Calculated properties

Task: estimate the r²SCAN result for a Zn atom (bonded to 5 O; to 4 O without the defect; 2.41 Å from the defect) at an O vacancy holding two H (charge +2; as one H on metal and a hydroxyl; the missing O was bonded to 4 Zn; nearest metals Zn at 1.8 Å, Zn at 1.9 Å, Zn at 2.1 Å, Zn at 2.4 Å and Zn at 3.4 Å) in amorphous Ga-Zn-O with Ga:Zn = 1:2 (remark: not checked against measurements; a learned potential made the glass; without the cell's charged background, about 0.2 eV higher per unit of positive charge; with the core hole its sign may differ).
Answer: Zn 1s XPS binding energy shift (initial-state approximation) referenced to the mean of all Zn sites in the defect-free film 0.08 eV and Zn 1s binding energy shift in the initial-state approximation, relative to the same atom without the defect 0.24 eV

Task: estimate the r²SCAN result for a Zn atom (bonded to 5 O; 2.82 Å from the defect) at interstitial H (charge -1; as a hydroxyl; nearest metals Zn at 2.3 Å, Zn at 2.3 Å, Zn at 2.4 Å, Zn at 2.4 Å and Zn at 2.5 Å) in amorphous Ga-Zn-O with Ga:Zn = 1:5 (remark: not checked against measurements; a learned potential made the glass; it may ionize in a larger cell; metals trap two of the electrons, and in HSE06 such forms are almost never as stable as charge +1; includes a lasting rearrangement of the glass; without the cell's charged background, about 0.2 eV higher per unit of positive charge; with the core hole its sign may differ).
Answer: Zn 1s XPS binding energy shift (initial-state approximation) referenced to the mean of all Zn sites in the defect-free film -0.21 eV and Zn 1s binding energy shift in the initial-state approximation, relative to the same atom without the defect -0.09 eV

Q: What does r²SCAN give for a Zn atom (bonded to 4 O; 2.76 Å from the defect) at an O vacancy holding one H (charge +1; as H on metal; the missing O was bonded to 1 In and 3 Zn; nearest metals Zn at 1.7 Å, Zn at 2.0 Å, Zn at 2.3 Å, In at 2.8 Å and In at 3.1 Å) in amorphous In-Zn-O with In:Zn = 1:2 (remark: not checked against measurements; a learned potential made the glass; includes a lasting rearrangement of the glass; without the cell's charged background, about 0.2 eV higher per unit of positive charge; with the core hole its sign may differ)?
A: The Zn 1s XPS binding energy shift (initial-state approximation) referenced to the mean of all Zn sites in the defect-free film is -0.16 eV and the Zn 1s binding energy shift in the initial-state approximation, relative to the same atom without the defect is -0.01 eV.

Q: What does r²SCAN give for a Zn atom (bonded to 4 O; 2.55 Å from the defect) at an O vacancy (charge +2; the missing O was bonded to 2 In and 2 Zn; nearest metals In at 2.4 Å, In at 2.4 Å, Zn at 2.6 Å, Zn at 3.4 Å and Zn at 3.5 Å) in amorphous In-Ga-Zn oxide (In:Ga:Zn = 2:1:3) (remark: not checked against measurements; a learned potential made the glass; without the cell's charged background, about 0.2 eV higher per unit of positive charge; with the core hole its sign may differ)?
A: The Zn 1s XPS binding energy shift (initial-state approximation) referenced to the mean of all Zn sites in the defect-free film is 0.29 eV and the Zn 1s binding energy shift in the initial-state approximation, relative to the same atom without the defect is 0.42 eV.